Calculated properties

Task: estimate the DFT-PBEsol result for polar orthorhombic (Pca21) ZrO2 ((001) film at -3% biaxial strain, single domain, axis 1 the long one and 3 along the polarization as counted from fluorite) (remark: not checked against measurements).
Answer: elastic stiffness constant C44 86 GPa, elastic stiffness constant C55 101 GPa and elastic stiffness constant C66 149 GPa

Task: estimate the DFT-r2SCAN result for the asymmetric 54.0° grain boundary (-2 -11 8)/(-4 -1 2) (Σ63) in bcc Mo (remark: not checked against measurements).
Answer: GB energy 2.02 J m-2

Q: What does rev-vdW-DF2 with HSE06 band edges give for Sc substituting for Ge in zinc-blende Ge0.5Si0.5 [No. 216] (with the pure elements as reservoirs) (remark: not checked against measurements)?
A: The defect formation energy with E_F halfway between the VBM and CBM is 1.70 eV and the q minimizing the formation energy E_f(q) at E_F = E_g/2 above the VBM is -1 e.

Task: estimate the transition-state theory on PBE0-D3(BJ) result for the gas-phase reaction AsH2(OSiMe3) → AsH + SiMe3(OH) (remark: not checked against measurements; the products need a change of spin).
Answer: log10 of the HPL rate constant k∞ in s⁻¹ at 200 °C -10.2, log10 of the HPL rate constant k∞ in s⁻¹ at 300 °C -6.0 and log10 of the HPL rate constant k∞ in s⁻¹ at 400 °C -3.1

Task: estimate the transition-state theory on HSE06-D3(BJ)//r2SCAN+rVV10 (no better than guessing on published processes) result for the initial uptake of HfCl4 after the inhibitor butylphosphonic acid (100 Pa; a full layer wherever it stays) on Si(100)-(2×1):H with one H per dimer atom versus amorphous SiO2 with 4.1 OH nm⁻² (precursor at 10 Pa) (remark: r2SCAN+rVV10 missed its lab check on sticking probabilities; first steps on ideal surfaces, not a film's selectivity; one patch of a glass that a learned potential made; the limits are for a further step that takes 1 s or no time; the slab has a lower form; this approach missed its lab check on selectivity; uptake on SiO2 may be too high).
Answer: lower-limit uptake-rate ratio of hydrogen-passivated silicon to SiO2 at 150 °C (log10 scale) -16.5, lower-limit uptake-rate ratio of hydrogen-passivated silicon to SiO2 at 250 °C (log10 scale) -14.2, lower-limit uptake-rate ratio of hydrogen-passivated silicon to SiO2 at 350 °C (log10 scale) -12.6, upper limit of log10 selectivity (ratio of uptake rates) for H-terminated Si over SiO2 at 150 °C -10.7, upper limit of log10 selectivity (ratio of uptake rates) for H-terminated Si over SiO2 at 250 °C -9.5 and upper limit of log10 selectivity (ratio of uptake rates) for H-terminated Si over SiO2 at 350 °C -8.7

Task: estimate the HSE06 (partly with r2SCAN force constants) + T-matrix and Boltzmann transport result for Zn substituting for C in 4H-SiC (4H polytype, hexagonal (h) C site, neutral, 2 unpaired electrons, averaged over directions) (remark: the same calculation in r2SCAN missed its lab check; leaves out scattering by the defect's spin or reorientation; may not be converged in the phonon mesh; rough, as it's largely extrapolated to long waves; from a small supercell, whose images affect the defect strongly).
Answer: lattice thermal conductivity at 300 K for a defect concentration of 1 × 10²¹ cm⁻³ 47.8 W/m-K

Q: What does harmonic transition-state theory on optB88-vdW//rev-vdW-DF2 give for hydrogen transfer from adsorbed CH3CH2C to the Si-terminated (10-11) surface of hexagonal MoSi2 to form adsorbed CH3CHC (remark: the same calculation in rev-vdW-DF2 missed its lab check on barriers)?
A: The 200 °C forward rate constant, log10(k/s⁻¹) is 10.2, the 300 °C forward rate constant, log10(k/s⁻¹) is 10.6, the 400 °C forward rate constant, log10(k/s⁻¹) is 10.9 and the log₁₀(k_−1/s⁻¹), reverse step, per site with θ = 1 for each reacting adsorbate, T = 300 °C is 8.2.

Q: What does rev-vdW-DF2//r2SCAN+rVV10 give for the reaction Si2H6(g) + H* → SiH3* + SiH4(g) (exchange with a surface group; the molecule's Si atom gives one of its own H atoms to the leaving group, and takes the surface's) at a surface Si atom on H-terminated Si(001)-(2×1) under +1.5% in-plane strain (2.44 nm² cell) (remark: not checked against measurements)?
A: The adsorption energy of the reactant before it reacts (negative values mean binding) is -0.37 eV, the energy change on going from the separated reactants to the separated products is -0.32 eV, the pre-desorption reaction energy, from separated reactants to adsorbed products is -0.47 eV and the desorption energy of the volatile product is 0.14 eV.

Task: estimate the DFT-r2SCAN result for a freestanding 1.07 nm thick membrane with (111) surface orientation, made of Al1 Ni1 [No. 221] (13 atomic layers, both faces Al-terminated, with 7.1 O atoms/nm² adsorbed in an ordered layer on the top face, 300 K, current along [1-21]) (remark: not checked against measurements).
Answer: ballistic conductance per unit width 6.79 G₀/nm, Sharvin conductance per unit area 0.490 ×10¹⁵ S/m², area-normalized ballistic conductance relative to bulk 0.468, electrical conductivity normalized to the bulk value for the same constant relaxation time 0.382 and ballistic conductance normalised by that of the bare film for the same transport direction 0.722

Q: What does DFT (LDA) give for vacancy-compensated Y-doped Hf0.5Zr0.5O2 (monoclinic, P21/c) with 6.25% Y on cation sites and 1.56% vacancies on O sites (clamped to the polar phase's (111) plane at +3% biaxial strain, in its own lowest orientation, one quasi-random Hf15Zr15Y2O63 cell) (remark: not checked against measurements)?
A: The smallest pseudocubic lattice constant is 4.956 Å, the b_pc (a_pc ≤ b_pc ≤ c_pc) is 5.108 Å and the longest pseudocubic lattice constant is 5.308 Å.

Task: estimate the r2SCAN+rVV10 result for AlMe2Cl adsorbed on α-cristobalite SiO2(101) with 4.9 Si-H per nm² (coverage 0.61 per nm², intact) (remark: not checked against measurements).
Answer: E_ads (vs. ½ [AlMe2Cl]2) 0.03 eV

Q: What does r2SCAN+rVV10 + harmonic transition-state theory on rescaled r2SCAN geometries and vibrations give for diffusion of interstitial H in Al2 Au1 [No. 225] (no tunneling) (remark: not checked against measurements; rough, as the barrier is comparable to kT)?
A: The base-10 logarithm of the diffusivity D (m²/s) at 100 °C is -8.1, the base-10 logarithm of the diffusivity D (m²/s) at 400 °C is -7.9, the base-10 logarithm of the diffusivity D (m²/s) at 800 °C is -7.8, the apparent activation energy of the diffusion coefficient at 400 °C is 0.03 eV and the log10 of the diffusion pre-exponential factor D_0 (m²/s) at 400 °C is -7.6.

Q: What does DFT-r2SCAN give for Al substituting for In, with H added, near the a-HfO2/a-In3GaZn2O8 interface (6.9 Å into the amorphous In3GaZn2O8 from interface 1) (remark: one site in one model; includes a wider rearrangement of the stack; not checked against measurements)?
A: The passivation energy with respect to molecular H2 for E_F at midgap of amorphous In3GaZn2O8 (exothermic < 0) is -1.77 eV.

Q: What does optB88-vdW//rev-vdW-DF2 give for the reaction [CH3][N]1[Si]2[N]([CH3])[C]12[CH3]* → cyclo[C(CH3)N(CH3)SiN(CH3)]* on Ru(10-11) (remark: not checked against measurements; a bond is so stretched that an adsorbate may be little more than its pieces)?
A: The ΔE_r (each adsorbed species calculated separately) is 0.00 eV.

Q: What does scalar-relativistic MP2 give for an isolated neutral Ne–V atom pair (lowest electronic state found, relative to the separate atoms) (remark: not checked against measurements)?
A: The interaction energy at a separation of 0.125 Å is 11304.2 eV, the interaction energy at a separation of 0.15 Å is 8220.4 eV, the interaction energy at a separation of 0.2 Å is 4706.7 eV, the interaction energy at a separation of 0.25 Å is 2930.9 eV, the interaction energy at a separation of 0.3 Å is 1962.3 eV and the interaction energy at a separation of 0.35 Å is 1388.8 eV.

Q: What does RPBE give for Si in fcc Rh at the Σ = 11 symmetric tilt boundary, GB plane (113), rotation axis [1-10] (one solute atom per 0.84 nm²) (remark: only its sign in r2SCAN was checked against measurements)?
A: The Rice-Wang strengthening energy per solute atom (positive = strengthening, negative = embrittling), solute in its most stable site on either fracture surface is -0.44 eV.

Task: estimate the r2SCAN ΔSCF on r2SCAN+rVV10 geometries result for a C atom (in C6MoO6; bonded to O and Mo; 2.2 Å above the adsorbate-free surface's top heavy atom; one of 4 alike) of reacted Mo(CO)6 (turned into C6H2MoNO6 (with NH2 from the slab, on Si)) on a-Si3N4 with 4.3 NH2/nm² and 4.3 NH/nm² (coverage 0.86 per nm²) (remark: not checked against measurements; one small patch, and a learned potential made the glass; the surface is metastable, as it has a lower form; other products may be lower).
Answer: core-level C 1s binding-energy shift (relative to C bonded to O and Mo in gaseous hexacarbonylmolybdenum) -2.64 eV, initial-state part of the C 1s shift (relative to C bonded to O and Mo in gaseous hexacarbonylmolybdenum) -1.61 eV and final-state (screening) part of the C 1s shift (relative to C bonded to O and Mo in gaseous hexacarbonylmolybdenum) -1.03 eV

Task: estimate the DFT-r2SCAN result for a Ga atom (bonded to 4 O; to 5 O without the defect; 3.92 Å from the defect) at interstitial H (charge +1; as a hydroxyl; nearest metals Zn at 2.2 Å, Zn at 2.4 Å, In at 2.5 Å, Ga at 2.7 Å and Ga at 2.8 Å) in amorphous form of InGaZnO4 (remark: such values missed their lab check; a learned potential made the glass; the sign means little, as η is near 1).
Answer: C_Q (e²qQ/h) of ⁷¹Ga -11.2 MHz and electric field gradient asymmetry parameter 0.94

Task: estimate the DFT-HSE06 result for a Si dangling bond (backed by three O) near the interface of SiO2 on the polar faces of 4H-SiC (4.6 Å into the amorphous SiO2 from interface 1, the Si face, (0001), of 4H-SiC against SiO2, total charge 0, reaction: Si• + HF → Si-F + H) (remark: one path at one site in one model; the released atom ends up bonded, not free; an end point may not be fully relaxed; more than one step, with one saddle converged; the reactants have a lower arrangement; not checked against measurements).
Answer: forward energy barrier 0.93 eV

Task: estimate the RPBE//r2SCAN+rVV10 result for the reaction Al* + Hacac(g) → Al(acac)* + H* (on O) at a top Al atom (originally bonded to 3 O) on adsorbate-free amorphous Al2O3 (1.11 nm² cell) (remark: not checked against measurements; one patch of a glass that a learned potential made).
Answer: ΔE of ligand uptake -2.13 eV

Q: What does HISS give for missing O atom near the interface of amorphous Al2O3 with amorphous InGaZnO4 (1.6 Å into the amorphous InGaZnO4 from interface 2, total charge 0, reaction: the O vacancy + H2 → 2 H on its cations) (remark: one path at one site in one model; not checked against measurements)?
A: The initial-state energy, E_IS, with the lone neutral site and H2 in the gas phase as the energy zero is 0.69 eV, the saddle-point energy relative to the neutral site and H2 at infinite separation is 2.12 eV and the final-state energy relative to the isolated neutral site and gas-phase H2 is 1.03 eV.

Q: What does harmonic transition-state theory on rev-vdW-DF2 give for the reaction Ni(Cp)* → Ni(cyclo[CCHCHCHCH])* + H* on Ni/Si-terminated NiSi(010) (axes b < a < c) (remark: this method missed its lab check on barriers)?
A: The 200 °C forward rate constant, log10(k/s⁻¹) is -0.1, the 300 °C forward rate constant, log10(k/s⁻¹) is 2.3, the 400 °C forward rate constant, log10(k/s⁻¹) is 4.0 and the log₁₀(k_−1/s⁻¹), reverse step, per site with θ = 1 for each reacting adsorbate, T = 300 °C is 3.2.

Task: estimate the LAK on r2SCAN geometries result for GaAs (F-43m) with Mg on 1.56% of the Ga sites (3.4×10²⁰ cm⁻³) (periodic array of neutral dopants, at the undoped r2SCAN lattice, no spin-orbit coupling) (remark: not checked against measurements).
Answer: energy of the L-point electron valley measured from the conduction-band edge, without doping 0.271 eV and doping-induced change in the conduction valley offset E_L − E_c -0.001 eV

Task: estimate the CCSD(T)//ωB97X-D3(BJ) result for gaseous RuO4 (name: ruthenium tetroxide) (remark: not checked against measurements; a large triples correction).
Answer: EA_vert 2.18 eV and anion vertical electron detachment energy (VEDE) 2.61 eV